Simulation summary

Compound	System	Theory	Remark	Result
amorphous phase of In-Ga-Zn-O with 3:1:2 cation stoichiometry	In atom (bonded to 6 O; 3.93 Å from the defect) (the higher in coupling of 2 such) at an O vacancy with one H 2.8 Å away (charge -1; as H on metal; the missing O was bonded to 2 In, 1 Ga and 1 Zn; the metals nearest to the vacant site are In at 1.5 Å, In at 2.1 Å, Zn at 2.2 Å, Ga at 2.2 Å and Ga at 3.4 Å)	LAK on r²SCAN geometries	such values missed their lab check, which had only other elements; a learned potential made the glass; metals trap two of the electrons, and in HSE06 such forms are almost never as stable as charge +1	quadrupole coupling C_Q of ¹¹⁵In 385 MHz
amorphous In-Ga-Zn oxide (In:Ga:Zn = 1:1:4)	In atom (bonded to 5 O; 3.97 Å from the defect) at an O vacancy with one H 3.0 Å away (charge -1; as H on metal; the missing O was bonded to 1 In and 2 Zn; the metals nearest to the vacant site are In at 1.5 Å, Zn at 1.7 Å, Zn at 2.6 Å, Ga at 3.1 Å and Zn at 3.1 Å)	r²SCAN	such values missed their lab check, which had only other elements; a learned potential made the glass; metals trap two of the electrons, and in HSE06 such forms are almost never as stable as charge +1	quadrupole coupling C_Q of ¹¹⁵In -245 MHz; field-gradient asymmetry η 0.56
amorphous phase of In-Ga-Zn-O with 3:2:1 cation stoichiometry	In atom (neighbours O at 2.03, 2.07, 2.20 and 2.21 Å; H at 1.86 Å; nearest metal Ga at 3.10 Å; 1.86 Å from the defect) at interstitial H (charge -1; as H on metal; nearest metals In at 1.9 Å, In at 2.2 Å, In at 2.7 Å, In at 2.8 Å and Ga at 2.9 Å)	HSE06 on r²SCAN geometries	such values missed their lab check, which had only other elements; a learned potential made the glass; usually not the lowest form at this charge; the sign means little, as η is near 1	quadrupole coupling C_Q of ¹¹⁵In 248 MHz; field-gradient asymmetry η 0.99
a-In-Ga-O (cation ratio In:Ga = 1:5)	In atom (neighbours O at 2.15, 2.18, 2.18 and 2.25 Å; H at 1.68 Å; nearest metal Ga at 2.84 Å; 1.68 Å from the defect) at an O vacancy holding one H (charge -1; as H on metal; the missing O was bonded to 1 In and 2 Ga; nearest metals Ga at 1.4 Å, Ga at 1.6 Å, In at 2.4 Å, Ga at 2.8 Å and Ga at 3.4 Å)	LAK on r²SCAN geometries	such values missed their lab check, which had only other elements; a learned potential made the glass; metals trap two of the electrons, and in HSE06 such forms are almost never as stable as charge +1	quadrupole coupling C_Q of ¹¹⁵In -407 MHz; field-gradient asymmetry η 0.30
a-In-Ga-O (cation ratio In:Ga = 1:2)	In atom (bonded to 6 O at 2.00 to 2.61 Å), defect-free, melt-quenched sample 7	r²SCAN with semicore states	such values missed their lab check, which had only other elements; a learned potential made the glass	quadrupole coupling C_Q of ¹¹⁵In -364 MHz
amorphous phase of In-Ga-Zn-O with 2:1:1 cation stoichiometry	In atom (bonded to 6 O; 3.85 Å from the defect) (the higher in coupling of 2 such) at an O vacancy holding two H (charge 0; as two H on metals; the missing O was bonded to 3 In; nearest metals In at 1.9 Å, In at 2.1 Å, In at 2.3 Å, In at 3.1 Å and Ga at 3.4 Å)	HSE06 on r²SCAN geometries	such values missed their lab check, which had only other elements; a learned potential made the glass	quadrupole coupling C_Q of ¹¹⁵In 269 MHz
a-In-Zn-O (cation ratio In:Zn = 1:5)	In atom (bonded to 5 O at 2.09 to 2.41 Å), defect-free, melt-quenched sample 6	r²SCAN with semicore states	such values missed their lab check, which had only other elements; a learned potential made the glass	quadrupole coupling C_Q of ¹¹⁵In 208 MHz
amorphous phase of In-Ga-Zn-O with 2:3:1 cation stoichiometry	In atom (neighbours O at 2.05, 2.06, 2.14, 2.24, 2.48 and 2.55 Å; nearest metal Ga at 3.05 Å; 2.73 Å from the defect) at interstitial H (charge +1; as a hydroxyl; nearest metals Zn at 2.3 Å, Ga at 2.6 Å, In at 2.6 Å, In at 2.7 Å and Ga at 2.9 Å)	HSE06 on r²SCAN geometries	such values missed their lab check, which had only other elements; a learned potential made the glass	quadrupole coupling C_Q of ¹¹⁵In 189 MHz; field-gradient asymmetry η 0.64
amorphous In-Ga oxide (In:Ga = 2:1)	In atom (bonded to 5 O and 1 H; to 5 O without the defect; 2.28 Å from the defect) at interstitial H (charge -1; as H on metal; nearest metals Ga at 1.6 Å, In at 2.3 Å, In at 2.9 Å, In at 3.5 Å and In at 3.6 Å)	HSE06 on r²SCAN geometries	such values missed their lab check, which had only other elements; a learned potential made the glass; usually not the lowest form at this charge; includes a lasting rearrangement of the glass; the sign means little, as η is near 1	quadrupole coupling C_Q of ¹¹⁵In 293 MHz
amorphous In-Ga-Zn oxide (In:Ga:Zn = 10:1:1)	In atom (bonded to 5 O and 1 H; to 6 O without the defect; 1.87 Å from the defect) at an O vacancy holding two H (charge 0; as two H on metals; the missing O was bonded to 2 In and 1 Ga; nearest metals In at 1.8 Å, In at 2.1 Å, Ga at 2.9 Å, In at 3.2 Å and In at 3.5 Å)	HSE06 on r²SCAN geometries	such values missed their lab check, which had only other elements; a learned potential made the glass	quadrupole coupling C_Q of ¹¹⁵In 191 MHz
amorphous In-Ga-Zn oxide (In:Ga:Zn = 2:1:2)	In atom (neighbours O at 2.17, 2.18, 2.18, 2.22, 2.22 and 2.43 Å; nearest metal In at 3.09 Å; 3.34 Å from the defect) at interstitial H (charge +1; as a hydroxyl; nearest metals Ga at 2.4 Å, Zn at 2.4 Å, Ga at 2.9 Å, Zn at 3.0 Å and In at 3.3 Å)	r²SCAN	such values missed their lab check, which had only other elements; a learned potential made the glass; the sign means little, as η is near 1	quadrupole coupling C_Q of ¹¹⁵In 152 MHz; field-gradient asymmetry η 0.98
amorphous In-Ga oxide (In:Ga = 1:1)	In atom (bonded to 5 O; to 6 O without the defect; 2.59 Å from the defect) at an O vacancy (charge 0; the missing O was bonded to 3 In and 1 Ga; nearest metals Ga at 1.6 Å, In at 2.1 Å, In at 2.6 Å, In at 2.6 Å and Ga at 3.6 Å)	r²SCAN	such values missed their lab check, which had only other elements; a learned potential made the glass	quadrupole coupling C_Q of ¹¹⁵In 200 MHz; field-gradient asymmetry η 0.85
a-In-Zn-O (cation ratio In:Zn = 2:1)	In atom (bonded to 5 O; 3.59 Å from the defect) at interstitial H (charge -1; as a hydroxyl; nearest metals Zn at 2.4 Å, In at 2.5 Å, Zn at 2.6 Å, In at 2.8 Å and In at 3.1 Å)	r²SCAN	such values missed their lab check, which had only other elements; a learned potential made the glass; metals trap two of the electrons, and in HSE06 such forms are almost never as stable as charge +1; includes a lasting rearrangement of the glass	quadrupole coupling C_Q of ¹¹⁵In -90 MHz; field-gradient asymmetry η 0.31
amorphous phase of In-Ga-Zn-O with 4:1:1 cation stoichiometry	In atom (bonded to 6 O; to 5 O without the defect; 2.72 Å from the defect) at interstitial H (charge -1; as a hydroxyl; nearest metals Zn at 2.4 Å, In at 2.6 Å, In at 2.7 Å, In at 3.0 Å and In at 3.3 Å)	LAK on r²SCAN geometries	such values missed their lab check, which had only other elements; a learned potential made the glass; metals trap two of the electrons, and in HSE06 such forms are almost never as stable as charge +1; includes a lasting rearrangement of the glass	quadrupole coupling C_Q of ¹¹⁵In -113 MHz
amorphous In-Zn oxide (In:Zn = 1:2)	In atom (bonded to 6 O at 2.15 to 2.48 Å), defect-free, quenched sample 5	r²SCAN with semicore states	such values missed their lab check, which had only other elements; a learned potential made the glass	quadrupole coupling C_Q of ¹¹⁵In 272 MHz
In₂O₃ (amorphous)	In atom (neighbours O at 2.05, 2.06, 2.19 and 2.45 Å; H at 1.83 Å; nearest metal In at 3.12 Å; 1.83 Å from the defect) at an O vacancy holding one H (charge +1; as H on metal; the missing O was bonded to 4 In; nearest metals In at 2.0 Å, In at 2.3 Å, In at 2.4 Å, In at 2.8 Å and In at 4.0 Å)	HSE06 on r²SCAN geometries	such values missed their lab check, which had only other elements; a learned potential made the glass	quadrupole coupling C_Q of ¹¹⁵In -294 MHz; field-gradient asymmetry η 0.42
amorphous In-Ga-Zn oxide (In:Ga:Zn = 2:1:3)	In atom (bonded to 5 O; 3.15 Å from the defect) at an O vacancy holding two H (charge 0; as two H on metals; the missing O was bonded to 3 In and 1 Zn; nearest metals In at 2.0 Å, In at 2.1 Å, Zn at 2.5 Å, In at 2.6 Å and Zn at 3.2 Å)	r²SCAN	such values missed their lab check, which had only other elements; a learned potential made the glass	quadrupole coupling C_Q of ¹¹⁵In 184 MHz; field-gradient asymmetry η 0.63
a-In-Zn-O (cation ratio In:Zn = 5:1)	In atom (bonded to 5 O; 3.90 Å from the defect) at an O vacancy (charge +2; the missing O was bonded to 2 In and 1 Zn; nearest metals Zn at 2.1 Å, In at 2.5 Å, In at 2.5 Å, Zn at 2.6 Å and In at 3.4 Å)	LAK on r²SCAN geometries	such values missed their lab check, which had only other elements; a learned potential made the glass	quadrupole coupling C_Q of ¹¹⁵In 243 MHz
amorphous In-Ga-Zn oxide (In:Ga:Zn = 1:3:2)	In atom (bonded to 6 O; 3.57 Å from the defect) at an O vacancy (charge +2; the missing O was bonded to 2 Ga and 1 Zn; nearest metals Ga at 1.9 Å, Zn at 2.1 Å, Ga at 2.6 Å, Ga at 3.2 Å and Zn at 3.3 Å)	r²SCAN	such values missed their lab check, which had only other elements; a learned potential made the glass	quadrupole coupling C_Q of ¹¹⁵In 155 MHz; field-gradient asymmetry η 0.71
amorphous phase of In-Ga-Zn-O with 5:1:6 cation stoichiometry	In atom (bonded to 5 O; 2.18 Å from the defect) at an O vacancy (charge +2; the missing O was bonded to 2 In and 2 Zn; nearest metals In at 2.2 Å, Zn at 2.5 Å, Zn at 2.5 Å, Zn at 2.9 Å and Zn at 3.2 Å)	HSE06 on r²SCAN geometries	such values missed their lab check, which had only other elements; a learned potential made the glass; includes a lasting rearrangement of the glass	quadrupole coupling C_Q of ¹¹⁵In 244 MHz
amorphous In-Ga-Zn oxide (In:Ga:Zn = 4:2:3)	In atom (bonded to 5 O; 3.38 Å from the defect) at an O vacancy with one H 2.2 Å away (charge -1; as H on metal; the missing O was bonded to 1 In, 1 Ga and 2 Zn; the metals nearest to the vacant site are Zn at 1.4 Å, Ga at 1.5 Å, Zn at 2.0 Å, In at 2.4 Å and Zn at 3.4 Å)	HSE06 on r²SCAN geometries	such values missed their lab check, which had only other elements; a learned potential made the glass; it may ionize in a larger cell; metals trap two of the electrons, and in HSE06 such forms are almost never as stable as charge +1; the sign means little, as η is near 1	quadrupole coupling C_Q of ¹¹⁵In 165 MHz
amorphous phase of In-Ga-Zn-O with 1:3:6 cation stoichiometry	In atom (bonded to 5 O at 2.12 to 2.23 Å), defect-free, melt-quenched sample 6	LAK on r²SCAN geometries	such values missed their lab check, which had only other elements; a learned potential made the glass	quadrupole coupling C_Q of ¹¹⁵In 189 MHz
amorphous phase of In-Ga-Zn-O with 5:1:3 cation stoichiometry	In atom (bonded to 5 O and 1 H; to 5 O without the defect; 2.00 Å from the defect) at interstitial H (charge -1; as H on metal; nearest metals In at 1.8 Å, In at 2.0 Å, Zn at 2.5 Å, Zn at 2.7 Å and In at 2.9 Å)	LAK on r²SCAN geometries	such values missed their lab check, which had only other elements; a learned potential made the glass; usually not the lowest form at this charge	quadrupole coupling C_Q of ¹¹⁵In 192 MHz
InGaZnO₄ (amorphous, quench rate = 270 K/ps)	In atom (bonded to 5 O; to 6 O without the defect; 3.43 Å from the defect) at an O vacancy holding one H (charge -1; as H on metal; the missing O was bonded to 1 In, 1 Ga and 2 Zn; nearest metals Ga at 1.7 Å, Zn at 1.9 Å, In at 2.1 Å, Zn at 2.2 Å and Zn at 3.4 Å)	r²SCAN	such values missed their lab check, which had only other elements; a learned potential made the glass; metals trap two of the electrons, and in HSE06 such forms are almost never as stable as charge +1	quadrupole coupling C_Q of ¹¹⁵In -256 MHz; field-gradient asymmetry η 0.39
a-In-Ga-O (cation ratio In:Ga = 3:1)	In atom (bonded to 6 O; 3.65 Å from the defect) at an O vacancy (charge 0; the missing O was bonded to 3 In and 1 Ga; nearest metals Ga at 1.6 Å, In at 2.0 Å, In at 2.3 Å, In at 2.7 Å and Ga at 3.4 Å)	LAK on r²SCAN geometries	such values missed their lab check, which had only other elements; a learned potential made the glass; it may ionize in a larger cell	quadrupole coupling C_Q of ¹¹⁵In -177 MHz
a-In-Zn-O (cation ratio In:Zn = 1:3)	In atom (bonded to 5 O; 2.99 Å from the defect) at an O vacancy with one H 3.4 Å away (charge -1; as H on metal; the missing O was bonded to 3 In and 1 Zn; the metals nearest to the vacant site are In at 1.7 Å, Zn at 2.0 Å, Zn at 2.2 Å, Zn at 2.7 Å and Zn at 3.0 Å)	r²SCAN	such values missed their lab check, which had only other elements; a learned potential made the glass; it may ionize in a larger cell; metals trap two of the electrons, and in HSE06 such forms are almost never as stable as charge +1	quadrupole coupling C_Q of ¹¹⁵In 175 MHz; field-gradient asymmetry η 0.73
amorphous phase of In-Ga-Zn-O with 1:4:1 cation stoichiometry	In atom (bonded to 5 O; 2.42 Å from the defect) at interstitial H (charge -1; as a hydroxyl; nearest metals In at 2.4 Å, Ga at 2.5 Å, Ga at 2.7 Å, In at 2.8 Å and In at 2.8 Å)	LAK on r²SCAN geometries	such values missed their lab check, which had only other elements; a learned potential made the glass; metals trap two of the electrons, and in HSE06 such forms are almost never as stable as charge +1; includes a lasting rearrangement of the glass	quadrupole coupling C_Q of ¹¹⁵In 231 MHz
amorphous In-Zn oxide (In:Zn = 1:1)	In atom (bonded to 5 O; 3.93 Å from the defect) at interstitial H (charge -1; as H on metal; nearest metals In at 1.8 Å, Zn at 2.6 Å, In at 3.1 Å, Zn at 3.1 Å and Zn at 3.1 Å)	LAK on r²SCAN geometries	such values missed their lab check, which had only other elements; a learned potential made the glass; usually not the lowest form at this charge	quadrupole coupling C_Q of ¹¹⁵In -160 MHz
amorphous phase of In-Ga-Zn-O with 1:2:1 cation stoichiometry	In atom (bonded to 6 O; 3.93 Å from the defect) at an O vacancy holding two H (charge 0; as two H on metals; the missing O was bonded to 2 In, 1 Ga and 1 Zn; nearest metals Zn at 2.1 Å, In at 2.2 Å, Ga at 2.3 Å, In at 2.4 Å and In at 3.3 Å)	LAK on r²SCAN geometries	such values missed their lab check, which had only other elements; a learned potential made the glass; the sign means little, as η is near 1	quadrupole coupling C_Q of ¹¹⁵In 225 MHz